Task: estimate the r²SCAN+rVV10 result for a (001)-oriented Tl2CO3 surface (C2/m) (19.2 Å film).
Answer: theoretical smallest valence-to-conduction band gap at the same k-point 3.208 eV

Task: estimate the MN12-SX result for K6AsBi (P-6m2).
Answer: theoretical VBM–CBM gap 0.54 eV

Task: estimate the r2SCAN result for rock-salt RaO.
Answer: unit-cell parameter a 5.731 Å

Q: What does PBEsol give for I substituting for Se (4-fold site) in LaSe2 (C2/m) (1 in 20)?
A: The unit-cell parameter a is 7.134 Å, the unit-cell parameter b is 13.88 Å, the c-axis lattice parameter is 4.273 Å, the mean dopant–neighbour distance over the 4 closest atoms is 3.188 Å and the change in average atomic volume is -0.295 %.

Task: estimate the r2SCAN result for In substituting for Sc (next to 3 As and 2 S) in Sc8As4S3 (C2/m) (12.5% In).
Answer: electronic density of states near the Fermi level (within about 0.4 eV) 0.349 states/eV per atom

Q: What does BEEF-vdW give for CaLa2CBi (P4/mmm)?
A: The electronic density of states near the Fermi level (within about 0.4 eV) is 0.555 states/eV per atom.

Task: estimate the vdW-DF3-opt1 result for neutral antisite titanium on the zirconium sublattice (site 2 of 2) in ordered Zr0.5Ti0.5N (P-3m1) (48-atom cell, from the pure elements) (remark: doubtful: it includes the strain energy of another functional's geometry).
Answer: ΔEf 0.21 eV

Q: What does MACE-MPA-0 (machine-learned potential) give for a (0001)-oriented Pt3Te8 surface (R-3) (3.6 Å film)?
A: The specific surface energy is 0.33 J/m².

Q: What does r²SCAN+D3(BJ) give for ordered VCl1.5Br1.5 (P-62m)?
A: The electronic density of states near the Fermi level (within about 0.4 eV) is 0.501 states/eV per atom, the spin polarisation near the Fermi level is 99.98 % and the largest on-site spin moment is 1.940 μB.

Task: estimate the PBEsol result for a neutral La interstitial in La2Ru3CoGa4 (P-4m2) (30-atom cell).
Answer: electronic density of states near the Fermi level (within about 0.4 eV) 0.655 states/eV per atom, spin polarisation near the Fermi level -0.98 % and net spin magnetization integrated over the cell 0.144 μB

Q: What does PBEsol give for Ti6AlSn (P-3m1)?
A: The average volume per atom is 16.8 Å³/atom.

Task: estimate the HSE12s result for a film with its surfaces parallel to the (001) planes of Se (about 11 Å thick, with Te for the outermost Se).
Answer: theoretical VBM–CBM gap 0.00 eV

Task: estimate the HSE06 result for a neutral Tl-on-K antisite in KTlS (P21/m) (36-atom cell).
Answer: theoretical largest spacing between adjacent energy levels near the Fermi level 2.248 eV and theoretical HOMO-LUMO gap 2.248 eV

Task: estimate the PBEsol result for ZrRuAu2 (P4/mmm) (remark: doubtful).
Answer: electronic density of states near the Fermi level (within about 0.4 eV) 0.231 states/eV per atom

Task: estimate the HSE06 result for Sr4In2Au6Sn7Ge (I-42m).
Answer: average volume per atom 25.4 Å³/atom

Q: What does vdW-DF-cx give for the (010) surface of Cs2NaVO4 (P21/m) (12.3 Å film) (remark: doubtful: it includes the strain energy of another functional's geometry)?
A: The specific surface energy is 0.50 J/m².

Task: estimate the EAM (force field) result for PtNiAl2 (Fm-3m).
Answer: average volume per atom 13.8 Å³/atom

Q: What does HSEsol give for Ca3SbBr3 (Pm-3m)?
A: The median of the energy distribution of optical transitions is 6.193 eV.

Q: What does optB88-vdW give for LaSbO4 (C2/c) (remark: doubtful)?
A: The reciprocal of the direction-averaged inverse hole effective mass is 2.393 m_e.

Task: estimate the r2SCAN result for neutral antisite astatine on the potassium sublattice (site 2 of 2) in ordered K0.8Na0.2At (R-3m) (30-atom cell, from the pure elements).
Answer: ΔEf 3.82 eV

Task: estimate the LDA result for a substitutional platinum impurity at the copper site in TiNiCuZn (F-43m) (1 in 8) (remark: doubtful: it includes the strain energy of another functional's geometry).
Answer: substitution energy -1.36 eV

Q: What does HSE06+D3(BJ) give for a substitutional selenium impurity at the sulfur site (site 4 of 4) in TaSn3S8 (P-3m1) (1 in 24)?
A: The electronic density of states near the Fermi level (within about 0.4 eV) is 0.133 states/eV per atom.

Q: What does HSE06 give for the (100) surface of GaAl2As3 (Pmn21) (6.0 Å film)?
A: The E_vac − E_CBM is 4.80 eV.

Task: estimate the PBEsol result for the (110) surface of GeSiC (I41md) (7.1 Å film).
Answer: specific surface energy 1.27 J/m²

Q: What does HSE06 give for a (100)-oriented InAl2As2Sb surface (I-4m2) (10.6 Å film)?
A: The E_vac − E_CBM is 4.12 eV.

Task: estimate the LDA result for a (110)-oriented Ti2CrCo surface (P4/mmm) (8.4 Å film).
Answer: work function Φ 4.29 eV

Q: What does r2SCAN give for Y4CoPd (C2/c)?
A: The average volume per atom is 25.1 Å³/atom.

Q: What does r2SCAN give for a substitutional tellurium impurity at the bismuth site in CuZnBi (F-43m) (6.25% Te)?
A: The unit-cell parameter a is 6.227 Å, the mean dopant–neighbour distance over the 4 closest atoms is 2.609 Å and the change in average atomic volume is 0.043 %.

Task: estimate the LDA result for a substitutional silicon impurity at the tin site (site 5 of 5) in ordered Sn0.3125Ge0.6875 (Pm) (1 in 10) (remark: doubtful: it includes the strain energy of another functional's geometry).
Answer: substitution energy -0.09 eV

Task: estimate the r²SCAN+rVV10 result for NiVO4 (C2/c) (remark: doubtful).
Answer: reciprocal of the direction-averaged inverse hole effective mass 2.465 m_e

Task: estimate the r2SCAN result for a (110)-oriented Ag2PbBr4 surface (C2/m) (12.7 Å film).
Answer: mean nearest-neighbor separation 2.663 Å, film thickness t from the outermost nuclear positions 11.50 Å and minimum distance between any two atoms 2.547 Å

Task: estimate the SevenNet-0 (machine-learned potential) result for IrRh3 (Pmmm).
Answer: heat of formation 0.01 eV atom⁻¹